Simulation summary

| Crystal | System | Method | Remark | l = 0 component of the spin population in the atom's PAW augmentation sphere [electrons] | α minus β p-electron population in the atom's PAW sphere [electrons] | d-orbital spin population in the atom's PAW sphere [electrons] |
|---|---|---|---|---|---|---|
| low-density amorphous InGaZnO₄ (5.53 g/cm³) | Zn atom (neighbours O at 1.96, 1.98, 2.01 and 2.02 Å; H at 1.73 Å; nearest metal Zn at 2.81 Å; 1.73 Å from the defect) at interstitial H (charge 0; as H on metal; nearest metals Zn at 1.7 Å, Zn at 1.8 Å, Ga at 2.6 Å, Ga at 3.3 Å and Zn at 3.3 Å) | HSE06 on r2SCAN geometries | a learned potential made the glass; this form is never the stable one in HSE06 | -0.016 | -0.008 | 0.084 |
| amorphous In-Ga-Zn-O (In:Ga:Zn = 1:3:2) | Ga atom (neighbours O at 1.85, 1.86, 1.86 and 1.91 Å; nearest metal In at 3.12 Å; 4.57 Å from the defect) at an O vacancy (charge +1; the missing O was bonded to 2 In and 2 Zn; nearest metals In at 2.0 Å, Zn at 2.1 Å, Zn at 2.3 Å, In at 2.8 Å and Zn at 3.2 Å) | HSE06 on r2SCAN geometries | a learned potential made the glass; this form is never the stable one in HSE06 | 0.007 | 0.008 | 0.001 |
| Ga-Zn-O in the amorphous phase (Ga:Zn at. ratio 5:1) | Ga atom (neighbours O at 1.85, 1.91 and 1.92 Å; nearest metal Zn at 2.86 Å; 1.63 Å from the defect) with the most spin in its sphere at an O vacancy (charge +1; the missing O was bonded to 3 Ga; nearest metals Ga at 1.6 Å, Ga at 2.7 Å, Ga at 2.8 Å, Ga at 3.1 Å and Ga at 3.4 Å) | LAK on r2SCAN geometries | a learned potential made the glass; this form is never the stable one in HSE06 | 0.203 | 0.131 | -0.004 |
| non-crystalline Ga₂O₃ | Ga atom (neighbours O at 1.84, 1.89, 1.92 and 2.11 Å; H at 1.71 Å; nearest metal Ga at 2.90 Å; 1.71 Å from the defect) at an O vacancy holding one H (charge 0; as H on metal; the missing O was bonded to 4 Ga; nearest metals Ga at 1.6 Å, Ga at 2.0 Å, Ga at 2.2 Å, Ga at 2.2 Å and Ga at 3.3 Å) | LAK on r2SCAN geometries | a learned potential made the glass; it may ionize in a larger cell; this form is never the stable one in HSE06 | 0.024 | 0.028 | 0.006 |
| amorphous In-Ga-Zn-O (In:Ga:Zn = 1:3:6) | Zn atom (neighbours O at 1.94, 2.00 and 2.03 Å; nearest metal Zn at 2.84 Å; 1.81 Å from the defect) with the most spin in its sphere at an O vacancy (charge +1; the missing O was bonded to 4 Zn; nearest metals Zn at 1.8 Å, Zn at 2.1 Å, Zn at 2.7 Å, Zn at 2.8 Å and Ga at 3.5 Å) | r2SCAN meta-GGA | a learned potential made the glass; this form is never the stable one in HSE06 | 0.080 | 0.061 | -0.003 |